Simulation summary

At the r2SCAN level, FeB-type TiSi (space group Pnma) (+3% uniaxial strain along [010], other dimensions held) shows a min. optical phonon freq. at Γ (imag. as negative) of 172.5 1/cm. According to PET-OMat-S (machine-learned potential), ordered In0.5Al0.5P (space group R3m) (-1% biaxial strain in the (0001) plane) has a V/N of 23.2 Å3/atom. At the PBE level, ZrPtS4 (space group P2/m) shows a hole effective mass (harmonic mean over directions) of 0.561 mₑ. At the PBE level, KScZr2O6 (space group P4/mmm) shows a formation energy per atom of -2.88 eV/atom. At the SCAN level, Nb5Si3 (space group I4/mcm) (+2% biaxial strain in the (001) plane) shows a N(E) within ~0.4 eV of EF of 0.399 states/eV per atom. According to PBEsol, LiCrTiO4 (space group Imma) (remark: doubtful) has a CBM effective mass of 2.23 mₑ. At the WC level, a two-dimensional structure of TaMoS4 (-1.6% biaxial strain in its plane) shows a N(E) within ~0.2 eV of EF of 0.474 states/eV per atom. At the PBE+D3(BJ) level, 1T-HfSe2 (space group P-3m1) shows a G_VRH of 27.25 GPa, a VRH Young's modulus of 65.66 GPa, a second-order elastic constant C11 of 121.4 GPa, a second-order elastic constant C12 of 23.86 GPa and a second-order elastic constant C13 of 8.99 GPa. According to PBEsol, InGa4AlAs6 (space group P3m1) has a formation energy per atom of -0.29 eV/atom. At the PBEsol level, Ti (space group I4/mmm) shows a N(E) within ~0.4 eV of EF of 1.902 states/eV per atom and an energy per atom referenced to the P6/mmm structure of 103.1 meV per atom. According to PBEsol, Ru (+1.5% biaxial strain in the (10-10) plane) has a N(E) within ~0.2 eV of EF of 0.839 states/eV per atom and an average band velocity magnitude at EF of 6.472 10⁵ m/s. According to PBE, BaFCl (space group P4/nmm) (on the lattice of PbFCl) has a ⟨dNN⟩ of 2.775 Å and an average distance from the Ba site to its 4 nearest neighbors of 2.598 Å. At the PBEsol+U level, MgNiTi2O6 (space group R3) (+2% biaxial strain in the (0001) plane, other dimensions held) shows a net magnetization of 0.20 Bohr magnetons per atom. According to PBE+SOC, CdHgSeTe (space group P3m1) (-1% biaxial strain in the (0001) plane) has a total energy per atom referenced to zero strain of 1.489 meV per atom and a mean in-plane normal stress in the tension-positive convention of -0.710 GPa. At the LDA level, ordered MgS0.875Se0.125 (space group P3m1) shows a formation energy per atom of -1.48 eV/atom. At the GFN1-xTB (tight binding) level, Si6Ge5C (space group Cm) (+3.6% shear strain between [001] and [010]) shows a total energy per atom referenced to zero strain of 4.133 meV per atom and a shearing stress (τ) of 1.791 GPa.